First-principles data

We ran r2SCAN+U on Fe2SiO4 (Pnma) (at 300 K) and found that its 50% thermal conductivity accumulation frequency at 100 nm grain size is 86 cm^-1 and its 90% thermal conductivity accumulation frequency at 100 nm grain size is 239 cm^-1.

We ran DFT (r2SCAN) on Sr5Cr2N6 (C2/c, No. 15) (at 300 K) and found that its cubic-to-harmonic force ratio in percent at classical thermal displacements is 15, its % of heat-carrying phonon scattering from 4ph processes is 18 and its percent of lattice heat conduction due to interband phonon tunneling is 24.

When wurtz-stannite Cu2MgSiS4 is calculated with DFT (r2SCAN), the relative change in cell parameter a (%) for a relative volume change of 1% is 0.32, the relative change in lattice constant b (%) for a volume expansion of 1% is 0.39 and the relative change in cell parameter c (%) for a relative volume change of 1% is 0.30.

We ran r2SCAN+rVV10 on Ge2O3 (R-3, No. 148) (at 300 K) and found that its 50% thermal conductivity accumulation frequency at 100 nm grain size is 78 cm^-1 and its 90% thermal conductivity accumulation frequency at 100 nm grain size is 188 cm^-1.

When valence-band holes in RbInTe2 (I4/mcm, No. 140) is calculated with HSE06 + SOC, the S at carrier concentration 1e+18 cm⁻³ and T = 300 K is 489 uV/K, the S at carrier concentration 1e+19 cm⁻³ and T = 300 K is 300 uV/K, the S at carrier concentration 1e+20 cm⁻³ and T = 300 K is 153 uV/K and the S at carrier concentration 1e+21 cm⁻³ and T = 300 K is 51 uV/K.

When half-Heusler TiPdSn (F-43m) is calculated with DFT (r2SCAN), the average Ti vibrational frequency ω_av is 212 cm^-1, the average Pd vibrational frequency ω_av is 155 cm^-1 and the average Sn vibrational frequency ω_av is 143 cm^-1.

When NiMnTeO6 (P42nm, No. 102) is calculated with r2SCAN+U, the vibrational free energy at 50 K is 76 meV per atom, the vibrational free energy at 100 K is 76 meV per atom, the vibrational free energy at 200 K is 70 meV per atom, the vibrational free energy at 298 K is 57 meV per atom, the vibrational free energy at 600 K is -15 meV per atom and the vibrational free energy at 1000 K is -164 meV per atom.

We ran DFT (r2SCAN) on NaInP2O7 (P21/c) and found that its ε_s is 7.3.

When Y2IrO6 (P42/mnm, No. 136) is calculated with DFT (r2SCAN), the magnetic moment is 0.00 μB per atom.

When TaO(AsO4) (P4/n, No. 85) (at 300 K) is calculated with DFT (r2SCAN), the 50% thermal conductivity accumulation frequency at 100 nm grain size is 93 cm^-1 and the 90% thermal conductivity accumulation frequency at 100 nm grain size is 306 cm^-1.

We ran HSE06 + SOC on electrons in CsH2PO4 (P21) and found that its S at carrier concentration 1e+18 cm⁻³ and T = 900 K is -540 uV/K, its S at carrier concentration 1e+19 cm⁻³ and T = 900 K is -343 uV/K and its S at carrier concentration 1e+20 cm⁻³ and T = 900 K is -160 uV/K.

We ran DFT (r2SCAN) on Y3Ir2AuIn3 (P-62m, No. 189) and found that its electron-phonon coupling parameter λ_ep is 0.64, its percentage of the electron-phonon coupling constant λ from the three lowest branches is 28 %, its superconducting critical temperature T_c is 2.1 K, its anisotropic superconducting transition temperature is 2.2 K, its Tc (McMillan) is 2.3 K and its Allen–Dynes T_c is 2.4 K.